Computed values

* ferroelectric LiO3Ta in R3c: DFT (r2SCAN) ordinary refractive index 2.148, n (E ∥ c) 2.157; vs experiment: refractive index 2.18 (single crystal, in the basal plane, ordinary index), refractive index 2.1406 (at 1058 nm, along c)
* Cl8EuSr3 in I4/mmm, temperature: 300 K: r2SCAN+rVV10 median free path ℓ of the phonons that carry heat 12 nm, thermal-conductivity-weighted median phonon group velocity 2.5 km s⁻¹, κ-weighted median phonon relaxation time 5.8 ps